[GGA-PBEsol] Co₃NiSi₄ (R3, rhombohedral): ρ_ph(300 K) in the ab plane = 23.13 uOhm cm, c-axis resistivity due to electron-phonon scattering at room temperature = 37.96 uOhm cm, λ_e-ph = 0.251, electronic MFP λ_e (T = 300 K) = 6.711 nm